Calculated properties

At the HISS level, H at an interstitial site near the interface between (001)-oriented bixbyite In2O3 and an amorphous Al2O3 overlayer (site in a-Al2O3 at 1.2 Å from interface no. 1, bound to 1 O in the +1 state and to 2 In in the -1 state) (remark: one site in one model; one charge is only metastable; its depth differs with its charge; the same calculation in HSE06 missed its lab check) shows a +1/-1 transition level above the VBM of bixbyite In2O3 of 4.41 eV.